{"compound": "cobalt monoboride", "space_group": "P-6m2", "system": "fixed RuB cell", "method": "r²SCAN+SOC", "density of states within about 0.2 eV of the Fermi energy [states/eV per atom]": 0.510, "largest on-site spin moment [μ_B]": 1.155, "maximum on-site orbital magnetic moment (absolute value) [μ_B]": 0.035}
{"compound": "Ru2Al3", "space_group": "I4/mmm", "method": "r²SCAN+rVV10+SOC", "density of states within about 0.2 eV of the Fermi energy [states/eV per atom]": 0.247}
{"compound": "Na2Ag2TiSe4", "space_group": "C222", "method": "DFT (PBEsol)", "atomic volume [Å³/atom]": 25.0}
{"compound": "BaSn2O3", "space_group": "C2/c", "method": "DFT (PBEsol)", "static dielectric constant": 18.4}
{"compound": "V3In", "space_group": "Pm-3n", "method": "BEEF-vdW", "atomic volume [Å³/atom]": 15.4}
{"compound": "Cu2ZnSiSe2Te2", "space_group": "C2", "method": "HSE06 hybrid DFT", "remark": "doubtful: it includes the strain energy of another functional's geometry", "ΔEf [eV/atom]": -0.41}
{"compound": "Ta2PtAl3", "space_group": "R-3m", "method": "r2SCAN meta-GGA", "lowest Γ-point phonon frequency excluding acoustic modes (imaginary reported as negative) [cm^-1]": 93.59}
{"compound": "Sr2OPo", "space_group": "P4/nmm", "system": "shear strain of +3% between the [001] and [110] directions", "method": "PET-MAD-S 1.6 (machine-learned potential)", "strain energy Es [meV atom⁻¹]": 0.912, "shear stress [GPa]": 0.385}
{"compound": "Ba2N2F", "space_group": "C2/c", "system": "-1% biaxial strain in the (001) plane", "method": "DFT (PBEsol)", "remark": "without LO-TO splitting", "highest Γ-point phonon frequency [cm^-1]": 1339}
{"compound": "AlVO4", "space_group": "F-43m", "method": "r²SCAN-L", "calculated energy band gap [eV]": 3.37}
{"compound": "magnesium acetylide", "space_group": "P4_2/mnm", "system": "+1.6% isotropic strain within the (110) plane", "method": "DFT-LDA", "calculated energy band gap [eV]": 2.34}
{"compound": "Sr2TeBr2", "space_group": "R-3m", "system": "uniaxially strained by +2.25% along [0001], zero transverse strain", "method": "r²SCAN+D3(BJ)", "strain energy Es [meV atom⁻¹]": 0.994, "uniaxial stress σ (positive in tension) [GPa]": 0.359}